Simulation summary

Nb2LiO4 [P-3m1, trigonal]
functional: G0W0 from r2SCAN
quasiparticle band narrowing at the Fermi energy (G₀W₀ on top of r²SCAN): 0.00 %
occupied band width W_occ (G0W0 starting from r²SCAN): 0.60 eV
Z(E_F) from r2SCAN-based G0W0: 0.57

MnB4 (manganese tetraboride) [Pnnm, orthorhombic]
functional: r²SCAN
maximum atomic magnetic moment μ_max: 0.74 μB
saturation magnetization: 0.00 T
abs((N_↑ − N_↓)/(N_↑ + N_↓)) at E_F: 0.00 %
lowest energy among non-FM spin configurations, referenced to FM: -15 meV per magnetic atom

BeBi2O4 [Fddd, orthorhombic]
functional: B3LYP, of the electrons alone, at long wavelengths
Δn: 0.099
index of refraction (n): 2.345

GaPO4 (gallium phosphate) [I-4, tetragonal]
functional: r2SCAN+rVV10
G: 19 GPa
Young's modulus: 47 GPa

W3Ni2Cs2O12 [C2/c, monoclinic]
functional: r2SCAN+U
magnetic moment: 0.00 μ_B/atom

Zr3C2Cl2 [P63/mmc]
functional: r²SCAN
luminous transmittance in daylight (200 nm film): 0.00 %
negative of the ratio of the real to the imaginary part of the permittivity at 555 nm: 0.00
reflectance R at λ = 555 nm: 31 %
reflectance contrast between polarisations at 555 nm: 1 points

CTe2 (carbon ditelluride) [Cmce, orthorhombic]
functional: HSE06+D3
formation energy: 1.29 eV/atom

RbCs2AsTe3 [C2/c, monoclinic], (110) facet
functional: r2SCAN+rVV10
ionisation energy: 4.23 eV